According to DFT-PBEsol, InSb2O4Br [P4/mmm] has a wavenumber of the lowest-lying optical phonon at the Brillouin zone centre (negative if imaginary) of 59.62 cm^-1, a mean electronic dielectric constant ε∞ of 6.733, an E_onset (α = 10 μm⁻¹) of 2.817 eV, a 589 nm reflectivity of 24.26 %, a refractive index at 589 nm of 2.939 and an extinction coefficient k at 589 nm of 0.072.
According to DFT-r2SCAN, BAl3P2As2 [Pmm2] has a calculated Eg^dir of 0.983 eV.
According to DFT-PBEsol, Ta2AsPO10 [P-4m2] has a volume of 12 Å³ per atom.
According to PET-OMAD-S (machine-learned potential), Be2C3 [Pnnm] (+3.6% uniaxial strain along [010]) has a total energy per atom referenced to zero strain of 7.221 meV per atom and a σ_uniaxial (tensile > 0) of 7.941 GPa.
At the DFT-r2SCAN level, tetragonal TlRb4F5 [I4] shows a formation enthalpy of -2.7 eV per atom.
According to DFT-r2SCAN, Li5NbO5 [C2/m] has a volume of 10 Å³ per atom.
At the DFT (LDA) level, rhombohedral GaHf2O [R3m] shows a formation enthalpy of -1.6 eV per atom.
At the HSE12 level, orthorhombic InPt2Zn [Pmm2] (+1% biaxial strain in the (010) plane) shows a calculated bandgap of 0.0 eV.